First-principles data

Cd2RaSb2 (P-3m1, trigonal), (10-11) surface plane, 11.1 Å thick layer; HISS+SOC; ionization potential: 3.85 eV
Ni2ScTi (P4/mmm, tetragonal), (110) surface plane, 4.3 Å thick layer; DFT (LDA); work function φ: 3.63 eV